Computed values

La$_2$Pd$_2$Pt$_2$AgGa$_3$ [I2$_1$2$_1$2$_1$] / LDA (remark: doubtful: it includes the strain energy of another functional's geometry) / E$_{mix}$ (ref. La$_2$Pd$_4$AgGa$_3$ and La$_2$Pt$_4$AgGa$_3$, both P-4m2) -4.615 meV/atom